With r²SCAN, we obtain for Ti3WRe (space group R3m) a maximum local magnetic moment of 0.16 Bohr magnetons, a magnetic polarization J of 0.05 T, a Fermi-level spin polarization magnitude of 16 % and a FM stabilisation energy against the most favourable competing order of 1 meV per magnetic atom.
Calculations on Pd2AgH2 (space group I4/mmm) with PBEsol yield a computed band gap of 0.00 eV.
With isotropic Eliashberg theory in r2SCAN, we obtain for Sr5Ga5Si3H2 (space group R3m) a superconducting critical temperature T_c from the isotropic Eliashberg equations of 3.2 K.
With G₀W₀@r2SCAN (with r2SCAN's spin-orbit coupling added), we obtain for MgCd2TeO6 (space group P2_1/c) a minimum vertical band gap from one-shot GW with spin-orbit coupling of 3.85 eV and a computed energy of the minimum direct gap above E_g in G₀W₀ with SO coupling of 0.00 eV.
Measurements on BaCl2 (α, Pnma) find a refractive index of 1.73 (at 589 nm). With r2SCAN, of the electrons alone, at long wavelengths, we obtain for BaCl2 (barium chloride) (space group P-62m) a refractive index n of 1.755 and an optical birefringence of 0.021.
Calculations on BaHfV2O8 (space group C2/m) with r²SCAN yield a cell volume per atom of 16.4 Å³ per atom.
With isotropic Eliashberg theory in r2SCAN, we obtain for CaTi3Bi4 (space group Fmmm) a superconducting critical temperature T_c from the isotropic Eliashberg equations of 0.0 K.
Calculations on NaCa2ReO6 (space group R-3) with r²SCAN yield a computed band gap of 2.73 eV.